Task: estimate the r²SCAN result for Ca8IrGa2 (space group C2/m).
Answer: states at the Fermi level per eV per atom of its element (Ca 3d) 0.58, states at the Fermi level per eV per atom of its element (Ir 5d) 0.16, states at the Fermi level per eV per atom of its element (Ga 4s) 0.022 and states at the Fermi level per eV per atom of its element (Ga 4p) 0.82